(111) face of silicon with one hydrogen atom chemisorbed on each outermost atom, band of the antisymmetric Hf-Cl stretch of Cl bonded to Hf (2 modes per cell) at the reacting site after the step Si-H* + HfCl4 → Si-HfCl3* + HCl, 1.2 nm² per periodic cell by r²SCAN+rVV10 (remark: the product may have lower forms) → harmonic wavenumber (intensity-weighted mean) 398 cm-1
hydroxylated α-cristobalite SiO$_{2}$(101) (single silanols, 4.9 OH/nm²), band of the antisymmetric N-H stretch of NH2 bonded to Hf and N (one mode per cell) at the reacting site after the step O-HfCl3* + N2H4 → O-HfCl2(NHNH2)* + HCl (earlier: HfCl4 binds at O-H and loses Cl as HCl), 1.6 nm² per periodic cell by rev-vdW-DF2 (remark: such values missed their lab check in r2SCAN+rVV10; the product may have lower forms) → harmonic wavenumber 3411 cm-1
hydroxylated m-HfO$_{2}$($\bar{1}$11) surface (OH coverage: 2.3 nm⁻² terminal, 2.3 nm⁻² bridging), band of the bend of OH bonded to Hf and Zn (the higher in wavenumber of 2 such; one mode per cell) at the reacting site after the step O-H* + ZnEt2 → O-ZnEt* + C2H6, 1.3 nm² per periodic cell by rev-vdW-DF2 (remark: such values missed their lab check in r2SCAN+rVV10; the product may have lower forms) → harmonic wavenumber 846 cm-1
α-Al$_{2}$O$_{3}$ (space group R$\bar{3}$c), N–N defect pair (N$_{O}$–N$_{O}$), charge 0, C1 symmetry, local vibrational mode: the only one, shared by the defect's N and N by DFT-r2SCAN (remark: its lab check passed, but had no case like this; may lie within the host's longitudinal optical band) → harmonic wavenumber 905 cm-1, harmonic wavenumber (¹⁵N in place of ¹⁴N at both of the defect's N) 888 cm-1
β-Si3N4 (space group P63/m), Hf on Si's site next to Si on N's site, charge +4, Cs symmetry, local vibrational mode: the highest of 4 found about its light atoms, mainly a stretch of N-Si by RPBE at r²SCAN's lattice (remark: further local modes may be missing; may lie within the host's longitudinal optical band) → harmonic wavenumber 1140 cm-1
gaseous SnHBr2⁻, singlet, anion of: dibromohydridotin by ωB97X-D3(BJ) → harmonic wavenumber (mode 1 of 6 in ascending order) 66 cm-1, harmonic wavenumber (mode 2 of 6 in ascending order) 196 cm-1, harmonic wavenumber (mode 3 of 6 in ascending order) 208 cm-1, harmonic wavenumber (mode 4 of 6 in ascending order) 547 cm-1, harmonic wavenumber (mode 5 of 6 in ascending order) 557 cm-1, harmonic wavenumber (mode 6 of 6 in ascending order) 1663 cm-1